Simulation summary

Compound & System & Theory & Result \\
\hline
orthorhombic Pca2₁ ZrO2 & -3% biaxial strain relative to the polar phase's (111) plane, lowest-energy orientation for this phase & r²SCAN+rVV10 & volume per cation site 32.72 Å³; mean in-plane stress (positive if tensile) -13.2 GPa \\
Hf0.5Zr0.5O2:Sc (12.5 cat%) in the monoclinic P21/c phase with compensating V_O on 3.12% of sites & epitaxially strained to the (111) plane of the polar phase at +2% biaxial strain, in its own lowest-energy orientation, single Hf14Zr14Sc4O62 SQS & r²SCAN+rVV10 & volume per cation site 33.63 Å³; mean in-plane stress (positive if tensile) -1.9 GPa \\
polar orthorhombic (Pca21) Hf0.5Zr0.5O2 with Sr on 3.12% of the cation sites and compensating vacancies on 1.56% of the O sites & (111) film at +1% biaxial strain, one quasi-random Zr16Hf15SrO63 cell & r²SCAN+rVV10 & volume per cation site 34.15 Å³; mean polar displacement of the anions from their fluorite sites 0.272 Å; mean in-plane stress (positive if tensile) 3.4 GPa \\
Mg-Mo co-doped wurtzite AlN with 25% Mg and 8.33% Mo on the cation sites & unstressed, disorder represented by a single Al32Mg12Mo4N48 quasirandom cell & r²SCAN+rVV10 & volume per cation site 22.39 Å³; c/a ratio 1.572; mean internal parameter u 0.3849 \\
antipolar Pbca phase of Hf0.5Zr0.5O2 with Mg substituted on 3.12% of the cation sites and 1.56% of the O sites vacant for charge compensation & epitaxially strained to the (111) plane of the polar phase at -3% biaxial strain, in its own lowest-energy orientation, single Zr16Hf15MgO63 SQS & r²SCAN+rVV10 & volume per cation site 32.27 Å³; mean in-plane stress (positive if tensile) -11.7 GPa \\
HfO2:Al (12.5 cat%) in the monoclinic P21/c phase with compensating V_O on 3.12% of sites & epitaxially strained to the (001) plane of the polar phase at +2% biaxial strain, in its own lowest-energy orientation, single Hf28Al4O62 SQS & r²SCAN+rVV10 & volume per cation site 33.86 Å³; mean in-plane stress (positive if tensile) 1.7 GPa \\
O-doped wurtzite Al0.75Sc0.25N with O on 12.5% of anion sites and charge-compensating vacancies on 4.17% of cation sites & unstressed, disorder represented by a single Al34Sc12N42O6 quasirandom cell & r²SCAN+rVV10 & volume per cation site 22.44 Å³; c/a ratio 1.540; mean internal parameter u 0.3958 \\
polar orthorhombic (Pca21) HfO2 with La on 6.25% of the cation sites and compensating vacancies on 1.56% of the O sites & (001) film at -2% biaxial strain, one quasi-random Hf30La2O63 cell & r²SCAN+rVV10 & volume per cation site 32.89 Å³; mean polar displacement of the anions from their fluorite sites 0.292 Å; mean in-plane stress (positive if tensile) -9.3 GPa \\
orthorhombic Pca2₁ HfO2 & (111) film, -1% biaxial strain, homogeneous switching via the tetragonal phase & r²SCAN+rVV10 & volume per cation site (at the transition state) 32.96 Å³; calculated band gap (at the transition state) 5.29 eV \\
Sn-alloyed polar Pca2₁ ZrO2 with Sn on 6.25% of cation sites & unstressed, disorder represented by a single Zr30Sn2O64 quasirandom cell & r²SCAN+rVV10 & volume per cation site 33.90 Å³; mean polar displacement of the anions from their fluorite sites 0.279 Å \\
polar orthorhombic (Pca21) Hf0.5Zr0.5O2 & (001) film at 0% biaxial strain, one quasi-random Hf16Zr16O64 cell, uniform polarization reversal through the tetragonal structure & r²SCAN+rVV10 & volume per cation site (at the transition state) 33.58 Å³; calculated band gap (at the transition state) 4.93 eV \\
Pca2₁ Hf0.5Zr0.5O2 with 6.25% La on cation sites, compensated by vacancies on 1.56% of O sites & (001) film, +2% epitaxial strain, one Hf15Zr15La2O63 SQS supercell & r²SCAN+rVV10 & volume per cation site 35.14 Å³; mean polar displacement of the anions from their fluorite sites 0.252 Å; mean in-plane stress (positive if tensile) 7.5 GPa \\